Calculated properties

| crystal | space group | method | ε_elec from r2SCAN |
|---|---|---|---|
| orthorhombic GeF₂ | P2₁2₁2₁ | r2SCAN | 2.90 |
| BiInBr6 | R-3 | r2SCAN | 5.21 |
| K2MgSnS4 | P2/m | r2SCAN | 4.84 |
| Na2BrCl5 | C2/m | r2SCAN | 3.31 |
| Rb2CdCr2O8·2H2O | P-1 | r2SCAN | 2.94 |
| LiBeSb | Pnma | r2SCAN | 11.50 |
| rhombohedral CsGeF₃ | R3m | r2SCAN | 2.46 |
| PbZn(SCN)4 | C2 | r2SCAN | 3.44 |